{"compound": "L12 Al3Sc(111) / one sheet of h-BN / L12 Al3Sc(111) junction", "system": "listed from the bottom up, matched at 3:16:3 surface cells, each crystal's close-packed rows turned from the last one's by 30° then 30°, the two leads aligned, taking the sheet's zigzag rows", "method": "vdW-DF-cx", "remark": "the same calculation in r2SCAN missed its lab check; an idealized interface", "work of adhesion (between the h-BN and the upper Al3Sc) [J/m²]": 0.38}